Calculated properties

Zn–Te bond cleavage in Zn(OH)(H2O)2-TeH (a cluster model of ZnTe) by HBr in aqueous solution, 3 extra explicit H2O, [preassociated etchant] = 1 M, via initial coordination of the entering group to the metal / PBE0-D3(BJ)/SMD//B3LYP-D4 (remark: this method missed its lab check; the change with temperature is unreliable; the metal has fewer neighbors than in many solids, so may react far more easily than its film; the metal may hold too few waters; ωB97M-V's barriers on metals are below measured ones) / log10(k_Eyring/s⁻¹) per bond at 80 °C with 1 mol/L pre-associated etchant 4.8